DFT results

Q: What does PBEsol give for Zr<sub>4</sub>NbN<sub>5</sub> (Immm)?
A: The calculated band gap is 0.00 eV.

Q: What does revPBE give for Nb<sub>3</sub>W (P4/mmm) ((100) biaxial strain, ε = +1.6%)?
A: The volume is 18.0 Å³/atom.

Task: estimate the LDA result for ordered In<sub>0.8</sub>Al<sub>0.2</sub>N (R3m).
Answer: formation energy -0.57 eV/atom

Q: What does PBE give for KC8 (Fddd)?
A: The formation energy is -0.15 eV/atom.
In experiments on it, the formation enthalpy is -7.8 kcal/mol (298 K).